Simulation summary

Q: What does r2SCAN meta-GGA give for NaAgO₂ (sodium silver oxide) in C2/m, #12?
A: The crystal density is 5.23 g/cc, the energy relative to competing phases is 23 meV/atom and the cohesive energy (E_coh) is 3.20 eV/atom.

Q: What does GGA-PBE give for MnCoB in P-62m?
A: The crystal density is 7.40 g/cc, the energy relative to competing phases is 21 meV/atom, the cohesive energy (E_coh) is 5.37 eV/atom and the DOS at the Fermi level is 0.42 per eV per atom.